* Sc2GeTe4 (space group C2/m), Te_Ge defect, in the growth environment that most promotes this defect: r2SCAN+rVV10 with HSE06 band edges (remark: further charges may be stable) defect formation energy with EF halfway between the VBM and CBM 1.39 eV
* SrAl2O4 (strontium aluminate) (space group C2), (001) face, outermost layer O, subsurface Al, from the bulk band edges: HSE06 E_vac − E_CBM 2.49 eV
* NbSiAs (space group P4/nmm), (100) face, outermost layer a half layer of NbSiAs, subsurface NbSiAs: r²SCAN E_surf 2.05 J/m²
* Rb2Mo3O9(SeO3) (space group P63), (0001) face, outermost layer Rb, subsurface 3 O, from the bulk band edges: HSE06 E_vac − E_CBM 3.33 eV
* AgAl3As2Te2 (space group P-4m2), (114) face, outermost layer AlAsTe, subsurface AgAl, from the bulk band edges: HSE06 E_vac − E_CBM 3.70 eV
* Ag2MgSiSe3S (space group Cm), H_i defect: r2SCAN with HSE06 band edges (1+/1−) transition level above the valence band 1.10 eV, (1+/1−) transition level below the conduction band 0.80 eV
* galena (lead sulfide) (space group Fm-3m), N_S defect, in the growth environment that most promotes this defect: r2SCAN+rVV10 with HSE06 band edges defect formation energy with EF halfway between the VBM and CBM 2.85 eV
* K2Au2SnS4 (space group P-1), Mn_Sn defect: r2SCAN+rVV10 with HSE06 band edges number of unpaired electrons in the +1 charge state 2, number of unpaired electrons in the 0 charge state 3, number of unpaired electrons in the -1 charge state 4, number of unpaired electrons in the -2 charge state 5
* scandium aluminate perovskite, Cl_O defect, 4c lattice site at (0.46, 0.25, 0.62) in reduced coordinates: r2SCAN with HSE06 band edges (remark: further charges may be stable) photoluminescence linewidth at 300 K for recombination of a valence-band hole with the defect in charge state 0 0.62 eV
* InAsSe3 (space group Cmc21), (150) face, outermost layer Se, subsurface AsSe: r2SCAN+rVV10 calculated Eg(surface) 0.95 eV
* HfZrO4 (space group P21/c), (11-1) surface, ending in O over HfZrO2, from the bulk band edges: HSE06 E_vac − E_CBM 3.06 eV
* rock-salt magnesium oxide, B_Mg-Ti_Mg associate: HSE06 (remark: B_Mg–Ti_Mg(-3) can rearrange into a lower defect; B_Mg–Ti_Mg(-3) has rearranged away from the named sites; the host may rearrange around B_Mg–Ti_Mg(-3); some electrons of B_Mg–Ti_Mg(-3) may be the host's own; B_Mg–Ti_Mg can rearrange into a lower defect) net spin magnetic moment ms at defect charge -3 0 μB